{"compound": "RhIrCr6", "space_group": "Pm-3", "method": "SevenNet-l3i5 (machine-learned potential)", "mixing energy relative to Cr3Ir and Cr3Rh in the Pm-3n structure [meV/atom]": 1.112}